Computed values

Calculations on a (100)-oriented ZnBeO₂ surface (space group Pna2₁) with band alignment in G0W0 (on r²SCAN's bands) yield an EA (G0W0, most stable surface) of 2.63 eV.